Computed values

Sc6Ag5Zn [Cmmm] was studied in r²SCAN, where its hyperbolic bandwidth equals 0.00 eV and its mean imaginary part of the interband dielectric function from 800 to 2500 nm equals 18.
Within r2SCAN+rVV10, Cs<sub>12</sub>O<sub>3</sub>Cl<sub>5</sub> [P-62m] is found to have a resistivity–mean free path product along the worst axis of 638 ×10⁻¹⁶ Ω m² and a spin polarization of the current of -82 %.
Within HSE06, Li<sub>2</sub>V(CO<sub>3</sub>)(PO<sub>4</sub>) [P2<sub>1</sub>] is found to have a theoretical E<sub>g</sub> (direct) of 3.50 eV.
K<sub>2</sub>ZnI<sub>2</sub>Br<sub>2</sub> [Ama2] was studied in r2SCAN+rVV10, where its Bader partial charge averaged over K sites equals 0.85 e, its Bader partial charge averaged over Zn sites equals 0.91 e, its Bader partial charge averaged over I sites equals -0.61 e and its Bader partial charge averaged over Br sites equals -0.69 e.